Simulation summary

| crystal | space group | system | theory | remark | result | experiment |
|---|---|---|---|---|---|---|
| TiSiO4 | Cmmm, #65 | (100) slab, film 12.6 angstroms in thickness | PBE | - | surface energy σ 0.53 J/m² | - |
| FeAs4 | C2/c | - | PBEsol | - | minimum nearest-neighbour distance 2.301 Å | - |
| LiMg6GaO8 | P4/mmm, #123 | Au atom occupying a Mg lattice site (AuMg) (site 2 of 3), sublattice concentration 1/12 | r2SCAN | - | net spin magnetic moment per cell 1 Bohr magnetons; largest on-site spin moment 0.511 Bohr magnetons | - |
| ZrS2 | P21/c, #14 | - | GFN1-xTB (tight binding) | - | calculated energy gap 0.75 eV | ZrS2 (1T, P-3m1): band gap = 1.68 eV |
| Ba2SnO4 | I4/mmm, #139 | In atom occupying a Sn lattice site (InSn), sublattice concentration 1/5 | PBE | - | substitution energy E_sub 2.20 eV | - |
| ZnTe | F-43m | (110) surface, 8.7 Å film | PBEsol | - | electron affinity (EA) 3.58 eV | ZnTe (zincblende, F-43m): electron affinity = 3.53 eV |
| SiO2 | I-4, #82 | (110) slab, film 12.5 angstroms in thickness | PBE | - | ionization potential 8.11 eV | SiO2 (amorphous): ionisation energy = 9.4 eV |
| ordered Hg0.5Zn0.5S | P3m1, #156 | Ag atom occupying a Hg lattice site (AgHg) (site 1 of 2), sublattice concentration 1/8 | PBE+D4 | doubtful: it includes the strain energy of another functional's geometry | substitution energy E_sub 0.51 eV | - |
| Zr2Rh2BiSb | R3m, #160 | Sn atom occupying a Bi lattice site (SnBi), sublattice concentration 1/4 | MACE-MPA-0 (machine-learned potential) | - | substitution energy E_sub -0.45 eV | - |
| monoclinic HfO2 | P21/c, #14 | (001) slab, film 7.8 angstroms in thickness | HSEsol | doubtful: the cells may differ in a second way, such as a distortion that only some of them made, so their differences needn't come from the stated change | calculated energy gap 5.74 eV | bulk HfO2 (monoclinic, P21/c): band gap = 5.8 eV |
| Ta2NbC3 | C2/m, #12 | (100) slab, film 20.0 angstroms in thickness | PW91 | doubtful: it includes the strain energy of another functional's geometry | surface energy σ 1.55 J/m² | - |
| GaAlO3 | R3m, #160 | two-dimensional (2D) nanosheet, 1L | MS2 | doubtful | electron affinity (EA) 6.78 eV | - |
| Th4AsP3Te4 | I-42m | - | r2SCAN | - | formation energy -1.35 eV/atom | - |
| AgTe2Se | I4/mmm, #139 | - | revPBE+D3(BJ) | - | ω_max(Γ) of the simulation cell 151.6 cm^-1 | - |
| BiSbSeTe2 | Cm, #8 | - | HSE06 | - | calculated energy gap 0.78 eV | - |
| ZrCuSiAs | P4/nmm, #129 | - | PET-MAD-S 1.6 (machine-learned potential) | - | volume per atom 16.2 Å³/atom | - |
| fluorite-type PtSn2 | - | (111) slab, film 11.3 angstroms in thickness | PBEsol | - | calculated energy gap 0.00 eV | - |
| ThSb2 | P4/nmm, #129 | - | PET-MAD-S 1.6 (machine-learned potential) | - | formation energy -0.94 eV/atom | - |
| InAl2Sb2As | P3m1 | - | PBEsol | - | calculated widest DOS gap near the Fermi level E_F 0.220 eV; calculated E_gap (HOMO-LUMO) 0.220 eV | - |
| Hf3Ti2NbN6 | Pm, #6 | - | PBE | - | unit-cell parameter a 3.061 Å; b-axis lattice constant 5.375 Å; unit cell dimension c 8.095 Å | - |
| W2Mo | Fmmm, #69 | (010) slab, film 4.5 angstroms in thickness | PBEsol | - | surface energy σ 3.26 J/m² | - |
| In2TaNbP4Br4 | - | two-dimensional (2D) nanosheet | MACE-MPA-0 (machine-learned potential) | - | alloy formation energy referenced to the corresponding InNbP2Br2 and InTaP2Br2 sheets -2.956 meV per atom | - |
| Sn2Ge2Hf3SiO16 | Pmm2 | - | SevenNet-l3i5 (machine-learned potential) | - | volume per atom 11.4 Å³/atom | - |
| BaFe2Al9 | P6/mmm, #191 | neutral missing Al atom (VAl) (10-fold site), 24-atom simulation cell | MS2 | - | density of states within about 0.4 eV of the Fermi energy 0.488 states/eV per atom | - |